orthorhombic titanium aluminum carbide Ti3AlC in Cmcm, neutral aluminum self-interstitial, supercell size: 30 atoms, reference: pure elements by HSE (remark: doubtful: it includes the strain energy of another functional's geometry) => defect formation energy 2.9 eV
rhombohedral titanium bismuth aluminum oxide TiBiAl2O6 in R3, neutral titanium monovacancy, supercell size: 40 atoms, reference: pure elements by BEEF-vdW (remark: doubtful: it includes the strain energy of another functional's geometry) => defect formation energy 1.5 eV
tetragonal vanadium cobalt antimonide V4Co5Sb5 in I-4, neutral cobalt monovacancy (7-fold site), supercell size: 28 atoms, reference: pure elements by SevenNet-0 (machine-learned potential) => defect formation energy 0.5 eV
HfGe4SiN8 in R3m, neutral Ge vacancy (4-fold site), 28-atom cell, from the pure elements by PET-OMat-S (machine-learned potential) => defect formation energy 7.7 eV
tetragonal Ru3IrCu2Al6 intermetallic in P4/mmm, neutral ruthenium monovacancy (14-fold site), supercell size: 48 atoms, reference: pure elements by BEEF-vdW (remark: doubtful: it includes the strain energy of another functional's geometry) => defect formation energy 1.5 eV
trigonal Ba2Ag3In6 intermetallic in P31m, neutral indium monovacancy (4-fold site), supercell size: 33 atoms, reference: pure elements by GGA-PBEsol => defect formation energy 1.2 eV
monoclinic lanthanum yttrium lutetium oxide La4YLuO9 in Cm, neutral oxygen monovacancy (next to 2 La and 2 Lu), supercell size: 30 atoms, reference: pure elements by GGA-PBEsol => defect formation energy 6.5 eV
monoclinic indium gallium phosphide InGa2P3 in P2, neutral gallium monovacancy (site 2 of 3), supercell size: 24 atoms, reference: pure elements by r²SCAN => defect formation energy 4.6 eV
orthorhombic LiAlSi2O6 in C222, neutral aluminum self-interstitial, supercell size: 40 atoms, reference: pure elements by r²SCAN => defect formation energy 4.1 eV
trigonal In4Ga2AsSb5 in P3m1, neutral antisite gallium on the antimony sublattice (site 4 of 5), supercell size: 36 atoms, reference: pure elements by SOGGA (remark: doubtful: it includes the strain energy of another functional's geometry) => defect formation energy 1.2 eV
tetragonal Zr4IrGa intermetallic in I422, neutral interstitial boron atom, supercell size: 24 atoms, reference: pure elements by HSE (remark: doubtful: it includes the strain energy of another functional's geometry) => defect formation energy 0.1 eV
TaPtSSe3 in P3m1, neutral H interstitial, 24-atom cell, from the pure elements by rVV10 => defect formation energy 0.2 eV
cubic HfMoFe4 intermetallic in F-43m, neutral antisite molybdenum on the hafnium sublattice, supercell size: 24 atoms, reference: pure elements by r²SCAN (remark: doubtful) => defect formation energy 0.9 eV
orthorhombic phosphorus in Amm2, neutral interstitial hydrogen atom, supercell size: 24 atoms, reference: pure elements by LDA (remark: doubtful: it includes the strain energy of another functional's geometry) => defect formation energy 0.2 eV
monoclinic zirconium tantalum tungsten carbide Zr2TaWC4 in P2/m, neutral zirconium monovacancy (site 1 of 2), supercell size: 32 atoms, reference: pure elements by PET-MAD-S 1.6 (machine-learned potential) => defect formation energy 5.3 eV
rhombohedral Sc4RhZnGa2 intermetallic in R-3m, neutral zinc monovacancy, supercell size: 32 atoms, reference: pure elements by r2SCAN-L (remark: doubtful: it includes the strain energy of another functional's geometry) => defect formation energy 1.2 eV